Calculated properties

Formula & Case & Theory & Remark & Result \\
\hline
reaction Ir(MeCp)(cod)* → Ir(cyclo[C(CH2)CHCHCHCH])(cod)* + H* on Ir(111) precovered with 5.0 O per nm² & 1.61 nm² cell, cod: 1,5-cyclooctadiene & harmonic transition-state theory on r²SCAN+rVV10//rev-vdW-DF2 & the same calculation in rev-vdW-DF2 missed its lab check on clean surfaces' barriers; may be too fast, as any rise to the separated fragments isn't counted & lg(k_fwd/s⁻¹) at 200 °C 8.0; lg(k_fwd/s⁻¹) at 300 °C 8.9; lg(k_fwd/s⁻¹) at 400 °C 9.5 \\
ALD surface step RhCl(CO)2* + Al* → Rh(CO)2* + AlCl* on Rh(111) with 11.9 nm⁻² of preadsorbed Al & 1.01 nm² of surface per periodic cell & harmonic transition-state theory on rev-vdW-DF2 & this method missed its lab check on clean surfaces' barriers; a bond is so stretched that an adsorbate may be little more than its pieces; an adsorbed state may be short-lived; it may split as it lands; the surface itself rearranges; the layer rearranges into a higher form than its reference, and a lower one may exist; the search may have missed a lower arrangement of the layer; the barrier may be too low, as DFT didn't follow the whole path; no saddle, as the path falls straight to the products; may be too fast, as any rise to the separated fragments isn't counted & log10 k_fwd (s⁻¹ per site, unit coverages) at 200 °C 11.4; log10 k_fwd (s⁻¹ per site, unit coverages) at 300 °C 11.5; log10 k_fwd (s⁻¹ per site, unit coverages) at 400 °C 11.7 \\
breakup of surface-bound HCOOH into adsorbed HCO and OH fragments on the (0001) face of ruthenium already carrying 4.9 C2H5 per square nanometer & 1.02 nm² of surface per periodic cell & harmonic transition-state theory on optB88-vdW//rev-vdW-DF2 & the same calculation in rev-vdW-DF2 missed its lab check on clean surfaces' barriers; the layer has a lower arrangement that the search missed; the search may have missed a lower arrangement of the layer & lg(k_fwd/s⁻¹) at 200 °C 9.6; lg(k_fwd/s⁻¹) at 300 °C 10.1; lg(k_fwd/s⁻¹) at 400 °C 10.4; log10 of the reverse reaction rate per site in s⁻¹ at unit coverages and 300 °C 7.0 \\